Task: estimate the PBEsol on HSE06 geometries result for Sn$_{As}$ in gallium(III) arsenide (charge 0, spin 1/2, about C1 symmetry, nucleus: As with 4 Ga at 2.45 to 2.47 Å, 3.99 Å from the atom with the most spin) (remark: probably depends on the cell's size; sensitive to the k-mesh; rough, as it's sensitive to the k-mesh).
Answer: eQV_zz/h at the ⁷⁵As nucleus -5.75 MHz